| crystal | space group | functional | result |
|---|---|---|---|
| KTa(AsO4)2 | C2/m | r²SCAN | unsigned quadrupole coupling constant (QCC) of Ta 700 MHz; highest Ta NQR frequency 140 MHz; EFG tensor eigenvalue V_zz for As -13.1 ×10²¹ V/m²; η_Q(As) 0.17; unsigned quadrupole coupling constant (QCC) of As 98.5 MHz; highest As NQR frequency 49.5 MHz |
| Ba2Sr5Sb3O2 | I4/mmm | r2SCAN+rVV10 | unsigned quadrupole coupling constant (QCC) of O 0.535 MHz; highest O NQR frequency 0.160 MHz |
| Pd2Au3Ga2 | C2/m | r²SCAN | unsigned quadrupole coupling constant (QCC) of Ga 22.9 MHz; highest Ga NQR frequency 11.5 MHz |
| Ba5Mg4In4 | I4/m | r²SCAN | unsigned quadrupole coupling constant (QCC) of In 104 MHz; highest In NQR frequency 17.4 MHz |
| Li4OCl2 | I4/mmm | r²SCAN | unsigned quadrupole coupling constant (QCC) of Cl 0.102 MHz; highest Cl NQR frequency 0.051 MHz |
| Ca2Au5Zn4 | Immm | r²SCAN | unsigned quadrupole coupling constant (QCC) of Zn 15.2 MHz; highest Zn NQR frequency 4.53 MHz |
| BaSrAuGe2Si | Fmmm | r²SCAN | unsigned quadrupole coupling constant (QCC) of Sr 3.47 MHz; highest Sr NQR frequency 0.577 MHz; EFG tensor eigenvalue V_zz for Ge 4.56 ×10²¹ V/m²; η_Q(Ge) 0.80; unsigned quadrupole coupling constant (QCC) of Ge 21.6 MHz; highest Ge NQR frequency 3.41 MHz |
| Sr2NiPoO6 | C2/m | r2SCAN+U | unsigned quadrupole coupling constant (QCC) of Ni 0.623 MHz; highest Ni NQR frequency 0.328 MHz; EFG tensor eigenvalue V_zz for Po 1.84 ×10²¹ V/m²; η_Q(Po) 0.41 |
| Ca2PdZn3Ge4 | P-4m2 | r²SCAN | unsigned quadrupole coupling constant (QCC) of Pd 5.80 MHz; highest Pd NQR frequency 1.74 MHz |
| NiTi2S4 | C2/m | r²SCAN | unsigned quadrupole coupling constant (QCC) of Ti 7.89 MHz; highest Ti NQR frequency 1.64 MHz |
| Th2H2TeS2 | R-3m | r2SCAN+rVV10 | unsigned quadrupole coupling constant (QCC) of S 1.18 MHz; highest S NQR frequency 0.591 MHz |
| KInCl4 | Pnna | r2SCAN+rVV10 | unsigned quadrupole coupling constant (QCC) of In 89.4 MHz; highest In NQR frequency 14.9 MHz |